Simulation summary

PBE0-D3(BJ)//ωB97X-D3(BJ) predicts that gaseous La(iPrCp)2 (name: bis(isopropylcyclopentadienyl)lanthanum) (remark: not checked against measurements; not a one-electron transition, so may not be a spectrum's first strong band) has a vertical electron affinity of 0.35 eV.
r2SCAN-D4//ωB97X-D3(BJ) predicts that gaseous GeMeI3 (name: triiodo(methyl)germane) (remark: not checked against measurements; probably a little low, as the bonds to iodine come out too short) has a vertical electron affinity of 1.03 eV and an anion vertical detachment energy of 2.79 eV.
ωB97M-V//ωB97X-D3(BJ) predicts that gaseous WI3 (name: tungsten triiodide) (remark: not checked against measurements; probably a little low, as the bonds to iodine come out too short) has a vertical electron affinity of 2.07 eV and an anion vertical detachment energy of 2.80 eV.
r2SCAN-D4//ωB97X-D3(BJ) predicts that gaseous B(CF3)3 (name: tris(trifluoromethyl)borane) (remark: not checked against measurements) has a vertical electron affinity of 2.22 eV, an adiabatic electron affinity of 2.82 eV and an anion vertical detachment energy of 3.24 eV.
ωB97M-V//ωB97X-D3(BJ) gives gaseous Rh(NO) (name: nitrosylrhodium) (remark: not checked against measurements) a vertical electron affinity of 0.65 eV, an adiabatic electron affinity of 0.74 eV and an anion vertical detachment energy of 0.78 eV.
B2GP-PLYP-D3(BJ)//ωB97X-D3(BJ) gives gaseous BH(PH3) (name: hydrido(phosphine)boron) (remark: not checked against measurements; spin-contaminated; an electronic state is unsure) a vertical electron affinity of -0.26 eV.
B2GP-PLYP-D3(BJ)//ωB97X-D3(BJ) predicts that gaseous GaFI2 (name: fluorodiiodogallium) (remark: not checked against measurements; probably a little low, as the bonds to iodine come out too short) has a vertical electron affinity of 0.71 eV and an anion vertical detachment energy of 2.96 eV.
r2SCAN-D4//ωB97X-D3(BJ) predicts that gaseous CuF(vtms) (name: fluoro(vinyltrimethylsilane)copper) (remark: not checked against measurements) has a vertical electron affinity of 0.16 eV, an adiabatic electron affinity of 0.61 eV and an anion vertical detachment energy of 1.04 eV.